{"formula": "YLuTi2N2O4", "sg": "C2", "xc": "r2SCAN", "average bond length from Y to its 5 closest atoms [angstrom]": 2.333, "average bond length from Lu to its 5 closest atoms [angstrom]": 2.269}